First-principles data

Compound & Case & Functional & Remark & ¹⁷O quadrupolar coupling constant C_Q [MHz] & Electric field gradient asymmetry parameter \\
\hline
amorphous InGaZnO4 of low density (4.75 g/cm³) & O atom (bonded to 2 Ga and 1 Zn; to 1 In, 2 Ga and 1 Zn without the defect; 2.67 Å from the defect) at interstitial H (charge -1; as a hydroxyl; nearest metals Zn at 2.6 Å, In at 2.7 Å, Ga at 2.7 Å, Zn at 2.8 Å and Ga at 2.9 Å) & r²SCAN & such values missed their lab check; a learned potential made the glass; metals trap two of the electrons, and in HSE06 such forms are almost never as stable as charge +1; includes a lasting rearrangement of the glass & 3.44 & 0.84 \\